DFT results

| Formula | Symmetry | Method | NN Li–I separation [Å] | NN Fr–I separation [Å] |
|---|---|---|---|---|
| francium lithium iodide FrLi3I4 | Pm, monoclinic | r²SCAN+rVV10 | 2.72 | 3.89 |